According to DFT-r2SCAN, rhombohedral CdGaPS (R3m, #160) has a ρ of 4.53 g/cc, an energy relative to the most stable decomposition products of 39 meV per atom and an atomization energy per atom of 3.19 eV per atom.

According to r2SCAN+rVV10, Y4As3 (R-3m) has a ρ of 5.19 g/cc, an energy relative to the most stable decomposition products of 55 meV per atom, an atomization energy per atom of 5.31 eV per atom and a DOS at the Fermi level of 0.38 per eV per atom.

According to DFT-r2SCAN, Heusler Co2FeIn (Fm-3m) has a ρ of 9.14 g/cc, an energy relative to the most stable decomposition products of 150 meV per atom, an atomization energy per atom of 4.09 eV per atom and a DOS at the Fermi level of 0.60 per eV per atom.

At the r2SCAN+rVV10 level, tetragonal protactinium diphosphide (PaP2) (P4/nmm, #129) shows a ρ of 8.36 g/cc, an energy relative to the most stable decomposition products of -108 meV per atom, an atomization energy per atom of 5.82 eV per atom and a DOS at the Fermi level of 0.54 per eV per atom.